{"compound": "In2Au", "space_group": "No. 225", "system": "strontium substitutional on indium, 1 in 16", "method": "DFT (r2SCAN)", "energy of substitution [eV]": -0.5}
{"compound": "In3Sc4YN8", "space_group": "No. 12", "system": "phosphorus substitutional on nitrogen (next to 2 In, 2 Sc and 2 Y), 1 in 16", "method": "r²SCAN+D3(BJ)", "energy of substitution [eV]": 3.1}
{"compound": "MnB", "space_group": "Cmcm", "system": "Be substituting for Mn, 1 in 12", "method": "r²SCAN+rVV10", "energy of substitution [eV]": 1.6}
{"compound": "RhScLiSb", "space_group": "No. 216", "system": "palladium substitutional on rhodium, 1 in 8", "method": "DFT (PBEsol)", "remark": "doubtful", "energy of substitution [eV]": 1.0}